DFT results

GGA-PBEsol gives NaLi$_{3}$Nb$_{4}$O$_{12}$ (C2) a Θ$_{D}$ (elastic) of 402.8 K. GGA-PBEsol predicts that ZrNiAl (P$\bar{6}$2m) has a calculated band gap E$_{g}$ of 0.00 eV.